Simulation summary

LiLa2AgO2Se2 (P-4m2) by GGA-PBEsol (remark: doubtful: two programs disagree under PBEsol) → birefringence (extraordinary less ordinary index) -0.091
δ-TaNO, +0.75% biaxial strain parallel to (001) by GGA-PBEsol (remark: doubtful: two programs disagree under PBEsol) → birefringence (extraordinary less ordinary index) -0.126
Sr<sub>2</sub>H<sub>3</sub>Br (P-3m1, No. 164) by r2SCAN meta-GGA (remark: doubtful: two programs disagree under PBEsol) → birefringence (extraordinary less ordinary index) -0.075
Ba<sub>2</sub>MgS<sub>2</sub>Cl<sub>2</sub> (I4/mmm, No. 139) by GGA-PBEsol (remark: doubtful: two programs disagree under PBEsol) → birefringence (extraordinary less ordinary index) -0.066